DFT results

ZrAgGe [I4/mmm], +1% uniaxial strain along [110], other dimensions held by PBE → density of electronic states g(E) within roughly 0.2 eV on either side of the Fermi level 0.288 states/eV per atom
tetragonal ordered Ba0.5Sr0.5RuO3 [P4/mmm, No. 123] by PBE → density of electronic states g(E) within roughly 0.2 eV on either side of the Fermi level 0.462 states/eV per atom, spin polarization near the Fermi level -3.06 %, maximum local spin moment 1.005 μ_B
trigonal PdPt2 [P-3m1, No. 164], constrained to the PdNi2 lattice by r2SCAN → density of electronic states g(E) within roughly 0.2 eV on either side of the Fermi level 1.259 states/eV per atom, Fermi velocity averaged over the Fermi surface 4.612 10⁵ m/s
tetragonal Ba2O6RuTa [P4/mmm, No. 123] by PBE → density of electronic states g(E) within roughly 0.2 eV on either side of the Fermi level 0.290 states/eV per atom, spin polarization near the Fermi level -37.70 %, maximum local spin moment 0.766 μ_B
Ti2IrCo2Al [Amm2] by r2SCAN → density of electronic states g(E) within roughly 0.2 eV on either side of the Fermi level 0.646 states/eV per atom
δ-NW [P-6m2, No. 187] by WC → density of electronic states g(E) within roughly 0.2 eV on either side of the Fermi level 0.519 states/eV per atom, Fermi velocity averaged over the Fermi surface 6.983 10⁵ m/s
rhombohedral C3Ge2Si5 [R3m, No. 160], (0001) biaxial strain, ε = +0.5% by LDA → density of electronic states g(E) within roughly 0.2 eV on either side of the Fermi level 0.224 states/eV per atom
NiAs-type AlAs [P63/mmc] by LDA → density of electronic states g(E) within roughly 0.2 eV on either side of the Fermi level 0.196 states/eV per atom, Fermi velocity averaged over the Fermi surface 6.796 10⁵ m/s, energy difference ΔE with respect to the zincblende phase 185.4 meV per atom
HgCuAs [P4/nmm], at 1.5 GPa by r2SCAN → density of electronic states g(E) within roughly 0.2 eV on either side of the Fermi level 0.317 states/eV per atom
orthorhombic Ir3Pd2RuSi3 [Amm2, No. 38] by PBEsol → density of electronic states g(E) within roughly 0.2 eV on either side of the Fermi level 0.736 states/eV per atom
tetragonal ordered In0.5Ga0.5As [P4/mmm, No. 123], constrained to the InGaSb2 lattice by PBE → density of electronic states g(E) within roughly 0.2 eV on either side of the Fermi level 0.424 states/eV per atom, Fermi velocity averaged over the Fermi surface 8.390 10⁵ m/s
cubic AuO6Pb2Ta [Fm-3m, No. 225] by PBE → density of electronic states g(E) within roughly 0.2 eV on either side of the Fermi level 0.268 states/eV per atom
hexagonal BNi6Si2 [P-62m, No. 189], [1-100], [11-20] shear strain component = +0.75% by PBE → density of electronic states g(E) within roughly 0.2 eV on either side of the Fermi level 0.441 states/eV per atom, E(ε) − E(0) 0.159 meV per atom, shear stress component 0.627 GPa
Ga-I, (001)-plane biaxial strain: -3.6%, cell clamped out of plane by LDA → density of electronic states g(E) within roughly 0.2 eV on either side of the Fermi level 0.187 states/eV per atom
orthorhombic Ge2HfPt [Pmn2_1, No. 31] by r2SCAN → density of electronic states g(E) within roughly 0.2 eV on either side of the Fermi level 0.348 states/eV per atom
PdFe [Pm-3m] by LDA (remark: not the ground state) → density of electronic states g(E) within roughly 0.2 eV on either side of the Fermi level 1.498 states/eV per atom, Fermi velocity averaged over the Fermi surface 2.667 10⁵ m/s, spin polarization near the Fermi level -87.17 %, maximum local spin moment 2.864 μ_B; vs observed: PdFe (P4/mmm): ordered moment = 2.9 μB (for Fe, neutron diffraction)